HSE06@PBE gives SnHfGeSiO8 (space group P2) a calculated band gap Eg of 4.05 eV. DFT (r2SCAN) predicts that O incorporated on the B sublattice in LaRh3B (space group Pm-3m) (14.3% O) has an a-axis length of 4.266 Å, a mean dopant–neighbour distance over the 6 closest atoms of 2.172 Å and a per-atom volume change ΔV/V0 of 0.562 %.